amorphous Si3N4 with 4.3 NH2 and 4.3 NH per nm², reaction N-H* + MoCl5 → N-MoCl4* + HCl at a full inhibitor layer of CF3COOH (bound by CF3COOH + NH2* → C2O2F3* + NH3; 3.4 per nm²), 1.16 nm² cell
functional: optB88-vdW//r2SCAN+rVV10
remark: not checked against measurements; its edge-sharing tetrahedra may be unusually reactive; one patch of a glass that a learned potential made; the slab has a lower form
ETS relative to the separated reactants: 1.29 eV
barrier height measured from the adsorbed state: 2.12 eV
ΔE‡ shift of the TS level by the inhibitor (inhibited − uninhibited, best site on each): 2.31 eV
reaction energy from the separated reactants to the adsorbed products: -0.47 eV
energy of the separated products relative to the separated reactants: -0.22 eV

SiCl3CH3 adsorbed on Si-terminated ZrSi2(021) (axes c < a < b)
functional: rev-vdW-DF2
ΔE_ZPE,ads: 0.01 eV
Bader charge on the adsorbate (net): -0.06 e
work-function difference between the surface with and without the adsorbate, one adsorbate per 0.92 nm²: -0.11 eV
wavenumber of the stiffest harmonic adsorbate mode: 3039 1/cm

wurtzite GaN with Sr on 4.17% of the cation sites and Ti on 4.17% of the cation sites, stress-free, one quasi-random Ga44Sr2Ti2N48 cell
functional: DFT-PBEsol
remark: not checked against measurements
ε11^S (static, ⊥ c): 10.85
static k value along c at fixed strain: 12.22

Cu (Fm-3m), (501) surface, unreconstructed, vicinal to (100)
functional: DFT-PBEsol
remark: not checked against measurements
vacuum work function: 4.51 eV
experiment: Cu (Fm-3m): work function = 4.65 eV (clean metal electrode)

interstitial F in amorphous InGaZnO4 (cooled at 3 K/ps), at a site where it rests at charge -1 as a fluoride ion, with F bonded to Ga at 2.07 Å, In at 2.12 Å, Fermi level at the conduction band minimum, against ½F2
functional: HISS
remark: a learned potential made the glass; not checked against measurements; one site in one model
charged-state formation energy (q = -1): -3.66 eV

reaction hfac* + O* → CF3C(O)CC(CF3)O* + OH* on Rh(111), hfac: hexafluoroacetylacetonate
functional: harmonic transition-state theory on rev-vdW-DF2
remark: this method missed its lab check on barriers
log₁₀(k1/s⁻¹), forward step, per site with θ = 1 for each adsorbed reactant, T = 200 °C: -0.4
log₁₀(k1/s⁻¹), forward step, per site with θ = 1 for each adsorbed reactant, T = 300 °C: 2.1
log₁₀(k1/s⁻¹), forward step, per site with θ = 1 for each adsorbed reactant, T = 400 °C: 3.8
log10 of the reverse rate constant in s⁻¹ at 300 °C, per site at unit coverages: 5.1

rutile tin dioxide, Sn vacancy, defects of charge -4 at 1×10²⁰ cm⁻³, no scattering by free electrons or holes, mean over crystal directions
functional: r2SCAN + T-matrix and Boltzmann transport
remark: this method missed its lab check on dopants that give free carriers; the defect's scattering is probably a little low; the change in the bonds probably reaches beyond the atoms calculated; a lower structure may have been missed; this charge state may not be the stable one
reduction in lattice thermal conductivity at 300 K: 48 %
increase in thermal resistivity at 300 K: 20 m K/kW

CaPd2P2 (No. 139)
functional: LAK
remark: not checked against measurements
ballistic conductance per unit area across the (001) plane: 0.654 ×10¹⁵ S/m²
ballistic conductance per unit area across the (100) plane: 0.487 ×10¹⁵ S/m²
ballistic conductance per unit area across the (110) plane: 0.499 ×10¹⁵ S/m²
ballistic conductance per unit area across the (101) plane: 0.534 ×10¹⁵ S/m²
ballistic conductance per unit area across the (111) plane: 0.514 ×10¹⁵ S/m²
mean ballistic G/A, averaged over all planes: 0.565 ×10¹⁵ S/m²

α-quartz SiO2 (P3221), B on Si's site next to P on Si's site, charge +1, spin 1/2, about C1 symmetry, nucleus: Si with 4 O at 1.59 to 1.67 Å, 1.67 Å from the atom with the most spin
functional: DD-PBE0 on HSE06 geometries
remark: the isotropic part lacks core polarization
²⁹Si isotropic hyperfine coupling constant: 20.7 MHz
axial component b of the ²⁹Si hyperfine tensor (A∥ = a + 2b): -0.62 MHz

Si(111), with one H on each top Si atom, etch step (*Si)SiH3 + H2O(g) → *SiH + SiH3(OH)(g) (H2O breaking the last Si-Si back bond), 1.15 nm² cell
functional: r2SCAN+rVV10
remark: this method missed its lab check on barriers
barrier height measured from the adsorbed state: 1.39 eV
transition state energy with respect to the separated reactants: 1.26 eV
barrier for the reverse step, starting from the adsorbed products: 1.95 eV
effective barrier including desorption, defined as the largest rise from any state to a later state: 1.39 eV

SiO2 on (001) silicon, O atom (bonded to 2 Si at 1.61 to 1.63 Å with an angle of 137°; 0.3 Å into the Si from the interface) in a stack
functional: PBEsol ΔSCF on HSE06 geometries
remark: atoms' shifts narrowly missed their lab check; one small model of the interface; includes this model's interface dipole
O 1s binding energy shift relative to the average inside the amorphous SiO2: -0.99 eV
initial-state (IS) term of the O 1s core-level shift (CLS) with the mean line inside the amorphous SiO2 taken as zero: -0.05 eV
final-state contribution to the O 1s core-level shift relative to the mean line inside the amorphous SiO2: -0.94 eV

gas-phase dissociation GeCl3(dmae) → GeCl2(dmae) + Cl, dmae: 2-dimethylaminoethoxo
functional: ωB97M-V//ωB97X-D3(BJ)
remark: not checked against measurements
bond strength (BDE, 0 K): 3.58 eV